Computed values

We ran HSE06 (relaxed in HSE06) + transition-state theory with r2SCAN prefactors on low-density amorphous InGaZnO4 (mass density 5.53 g/cm³) containing an H_i defect (structure 1, 168 atoms per cell) (remark: a learned potential made the glass; the activation energy is too high, to judge by measurements; the highest saddle's energy is only estimated) and found that its activation energy of diffusion for the defect in the +1 charge state, 100–400 °C is 1.15 eV and its log10 of the frequency factor D_0 for diffusion in cm²/s, charge +1, 100–400 °C is -1.0.
When interstitial H in amorphous In-Ga oxide (In:Ga = 2:1) (180-atom sample no. 4) is calculated with DD-PBE0 + transition-state theory with r2SCAN prefactors (remark: a learned potential made the glass; the activation energy is too high, to judge by measurements), the activation energy of diffusion for the defect in the +1 charge state, 100–400 °C is 1.20 eV and the log10 of the frequency factor D_0 for diffusion in cm²/s, charge +1, 100–400 °C is -1.9.
When H_i in a-In-Zn-O (In:Zn = 1:5) (structure 3, 150 atoms per cell) is calculated with HISS + transition-state theory with r2SCAN prefactors (remark: a learned potential made the glass; the activation energy is too high, to judge by measurements), the activation energy of diffusion for the defect in the +1 charge state, 100–400 °C is 1.20 eV and the log10 of the frequency factor D_0 for diffusion in cm²/s, charge +1, 100–400 °C is -1.2.
We ran HSE06 (relaxed in HSE06) + transition-state theory with r2SCAN prefactors on an O vacancy in amorphous In-Ga-Zn oxide (In:Ga:Zn = 1:1:2) (162-atom sample no. 5) (remark: a learned potential made the glass; not checked against measurements) and found that its activation energy of diffusion for the defect in the +2 charge state, 100–400 °C is 1.24 eV and its log10 of the frequency factor D_0 for diffusion in cm²/s, charge +2, 100–400 °C is -1.7.